## NbW2Mo9 (space group Immm, #71), under biaxial strain of +0.75% in the (010) plane
r2SCAN meta-GGA results
lowest optical phonon at the zone centre (negative if imaginary): 137.3 cm⁻¹